At the DFT (r2SCAN) level, NbW8 (I4/mmm, tetragonal) shows a calculated band gap of 0.00 eV.

According to DFT (r2SCAN), YInS3 (Pnma) has a density of 4.50 g/cm³, an energy above competing phases of 54 meV/atom and a cohesive energy of 4.60 eV/atom.